{"compound": "O vacancy with added F near the interface of orthorhombic Hf0.5Zr0.5O2(100) on amorphous SiO2", "system": "0.3 Å from interface 1, on the orthorhombic Hf0.5Zr0.5O2 side", "method": "HSE06", "remark": "one site in one model; not checked against measurements", "passivation reaction energy (negative if exothermic) exchanging atoms with F2 molecules (Fermi level at mid-gap of orthorhombic Hf0.5Zr0.5O2) [eV]": -4.21, "passivation reaction energy (negative if exothermic) from HF, releasing 1/2 H2 (Fermi level at mid-gap of orthorhombic Hf0.5Zr0.5O2) [eV]": -1.30}
{"compound": "dried amorphous SiO2, with strained, exposed Si and 1.4 free OH per nm²", "system": "C atom (in C3H8N; bonded to 3 H and C) of reacted Zr(NEtMe)4 (split into C9H24N3Zr (on O and Si) and C3H8N (on Si)), coverage 0.69 per nm²", "method": "HSE06 ΔSCF on r2SCAN+rVV10 geometries", "remark": "its lab check passed, but had no case like this; one small patch, and a learned potential made the glass; the surface is metastable, as it has a lower form; other products may be lower", "C 1s BE (vs. E_vac of the adsorbate-free surface, one-point calibration to experiment) [eV]": 289.80}
{"compound": "gaseous ZrCl4(NCMe)", "system": "name: (acetonitrile)tetrachlorozirconium", "method": "ωB97M-V without VV10//ωB97X-D3(BJ)", "remark": "not checked against measurements", "isotropic static electronic polarizability [Å3]": 19.2}
{"compound": "AlMe3 adsorbed on Cu(100), with half a layer of Cl in fourfold hollows (c(2×2))", "system": "not dissociated, surface concentration 0.99E14 cm-2", "method": "rev-vdW-DF2", "remark": "not checked against measurements", "E(adsorbate/surface) − E(surface) − ½E(Al2Me6) [eV]": -0.02}
{"compound": "clean Si(001)-2×1", "system": "reaction AsH3(g) → AsH2* + H* (dissociative adsorption) at neighbouring atoms of two dimers in one row (bare Ge and bare Ge), 2.36 nm² cell", "method": "HSE06-D3(BJ)//r2SCAN+rVV10", "remark": "r2SCAN+rVV10 missed its lab check on barriers; a state with two lone dangling bonds may have a lower, spin-polarized form", "E_a (relative to the adsorbed state) [eV]": 0.53, "transition-state energy relative to the separated reactants [eV]": -0.52, "E_a,rev [eV]": 1.26}
{"compound": "aqueous equilibrium [In(H2O)6]³⁺ + CN⁻ ⇌ [In(CN)(H2O)6]²⁺", "system": "ligand, in any protonation state: cyanide", "method": "r2SCAN-D4/SMD//B3LYP-D4 with 12 explicit outer waters", "remark": "the same calculation in ωB97M-V/SMD missed its lab check; the method's mean absolute error on like measurements is 1.9 log units", "common logarithm of the equilibrium binding constant at 25 °C": 4.9}
{"compound": "amorphous InGaZnO4 with a low mass density of 5.53 g cm⁻³", "system": "O atom (bonded to 1 In, 1 Ga and 1 Zn; 2.67 Å from the defect) at an O vacancy (charge +2; the missing O was bonded to 1 In and 2 Ga; nearest metals In at 2.1 Å, Ga at 2.6 Å, Ga at 2.6 Å, In at 3.3 Å and Zn at 3.4 Å)", "method": "LAK on r2SCAN geometries", "remark": "such values missed their lab check; a learned potential made the glass", "¹⁷O NMR quadrupolar coupling parameter C_Q [MHz]": 4.77}
{"compound": "amorphous In-Zn-O with In:Zn = 1:3", "system": "Zn atom (bonded to 4 O; 2.25 Å from the defect) at interstitial H (charge +1; as a hydroxyl; nearest metals Zn at 2.3 Å, Zn at 2.4 Å, Zn at 2.4 Å, Zn at 2.6 Å and Zn at 2.6 Å)", "method": "r2SCAN", "remark": "not checked against measurements; a learned potential made the glass; without the cell's charged background, about 0.2 eV higher per unit of positive charge; with the core hole its sign may differ", "ΔE_B(Zn 1s, initial state) with respect to the pristine-film Zn average [eV]": 0.07, "Zn 1s binding energy shift in the initial-state approximation, relative to the same atom without the defect [eV]": 0.28}